Simulation summary

crystal & symmetry & system & functional & density of states within about 0.4 eV of the Fermi energy [states/eV per atom] \\
\hline
Sc₃Ru₃Ge₂Si & P6̄2m & - & MVS & 0.291 \\
La3Ni7Cu2 & C2/m & Ag substituting for Ni (6-fold site), 1 in 21 & vdW-DF & 0.668 \\
TiMo₃ & Fm3̄m & - & MN15-L & 0.777 \\
Hf₄Nb₂TiC₇ & Imm2 & - & HISS & 0.173 \\